| crystal | symmetry | method | MAE per unit volume (positive for easy-axis anisotropy) [MJ/m³] | μ_orb of the most magnetic element [μB] | mixing enthalpy with respect to Pm-3m Co3Ga and Pm-3m Ni3Ga [meV per atom] | ν_H | isotropic aggregate V_P [km s⁻¹] | polycrystalline transverse sound velocity [km s⁻¹] |
|---|---|---|---|---|---|---|---|---|
| CoNi5Ga2 | I4/mmm, tetragonal | DFT-PBEsol | 1.236 | 0.109 | 14.06 | 0.325 | 5.828 | 2.970 |